Calculations on Al₄NbTa₃ (Pm) with HSE yield a lowest optical phonon at the zone centre (negative if imaginary) of 81.99 cm⁻¹.
Calculations on B₇N₅P₂ (I4̄m2) with r²SCAN yield a lowest optical phonon at the zone centre (negative if imaginary) of 216.0 cm⁻¹, a mean lattice thermal conductivity at 300 K of 166.7 W/(m K), a lattice thermal conductivity across the c axis at 300 K of 202.2 W/(m K) and a mean lattice thermal conductivity at 300 K with a single isotope of each element of 188.3 W/(m K).
With N12, we obtain for Sn₂CdPbSe₄ (Pmmm) (under +3.38% shear between [100] and [010]) a lowest optical phonon at the zone centre (negative if imaginary) of -57.06 cm⁻¹.
Calculations on BeRb₂Cs₂AsP (R3m) (+2.25% (0001) biaxial strain) with r²SCAN yield a lowest optical phonon at the zone centre (negative if imaginary) of 28.63 cm⁻¹.
With GGA-PBEsol, we obtain for SnCu₂BeTe₄ (I4̄) a lowest optical phonon at the zone centre (negative if imaginary) of 55.51 cm⁻¹, a mean lattice thermal conductivity at 300 K of 9.602 W/(m K), a lattice thermal conductivity across the c axis at 300 K of 9.987 W/(m K), a lattice thermal conductivity along the c axis at 300 K of 8.830 W/(m K) and a mean lattice thermal conductivity at 300 K with a single isotope of each element of 9.865 W/(m K).
Calculations on Zr3SSe5 (P3m1) (-1% biaxial strain in the (0001) plane) with rVV10 yield a lowest optical phonon at the zone centre (negative if imaginary) of 21.63 cm⁻¹.
Calculations on As₄Te₃ (R3̄m) (at 1.5 GPa) with r²SCAN+D3(BJ) yield a lowest optical phonon at the zone centre (negative if imaginary) of 40.83 cm⁻¹.
With r²SCAN, we obtain for CaCo₂SiGa (I4mm) a lowest optical phonon at the zone centre (negative if imaginary) of 164.4 cm⁻¹.
With r²SCAN, we obtain for Zr2TiNb6 (Fmmm) (at 6 GPa) a lowest optical phonon at the zone centre (negative if imaginary) of 95.84 cm⁻¹.
With r²SCAN, we obtain for WC-type RuB a lowest optical phonon at the zone centre (negative if imaginary) of 534.2 cm⁻¹.
With MACE-MPA-0 (machine-learned potential), we obtain for Cd₃Mg₂Ca (P4/mmm) a lowest optical phonon at the zone centre (negative if imaginary) of 58.81 cm⁻¹.
With SevenNet-0 (machine-learned potential), we obtain for PdTiGe (P6̄2m) (+3.6% (0001) biaxial strain) a lowest optical phonon at the zone centre (negative if imaginary) of 62.15 cm⁻¹.